Simulation summary

La2Pd4Ga3Al [C222], Pt substituting for Pd (site 1 of 3), 1 in 12 by PBEsol → density of states N(E) averaged over approximately EF ± 0.4 eV 0.633 states/eV per atom
Hf₃VS₈ [P2/m, No. 10], Ta dopant on a Hf site (Ta_Hf) (site 1 of 3), 1-in-6 replacement by HSE06+D3(BJ) → density of states N(E) averaged over approximately EF ± 0.4 eV 0.176 states/eV per atom, spin polarisation near the Fermi level 42.15 %, total spin moment per cell 2.431 Bohr magnetons, maximum local spin moment 1.325 Bohr magnetons
RhPt3Al4 [R3], Zn substituting for Al (next to 6 Al, 5 Pt and 2 Rh), 1 in 16 by r2SCAN+SOC → density of states N(E) averaged over approximately EF ± 0.4 eV 0.405 states/eV per atom
Ag₆SnSb [P4/mmm, No. 123] by r2SCAN → density of states N(E) averaged over approximately EF ± 0.4 eV 0.265 states/eV per atom
PtInF₆ [C2/m, No. 12], Ge dopant on an In site (Ge_In), 1-in-4 replacement by rVV10 → density of states N(E) averaged over approximately EF ± 0.4 eV 0.368 states/eV per atom
AgSn4Sb5 [I4/mmm], neutral Sn-on-Ag antisite, 50-atom cell by rSCAN → density of states N(E) averaged over approximately EF ± 0.4 eV 0.436 states/eV per atom
MgTaPd₆ [P4/mmm, No. 123] by PBEsol → density of states N(E) averaged over approximately EF ± 0.4 eV 0.541 states/eV per atom
BaScP [P4/nmm, No. 129] by LDA → density of states N(E) averaged over approximately EF ± 0.4 eV 1.098 states/eV per atom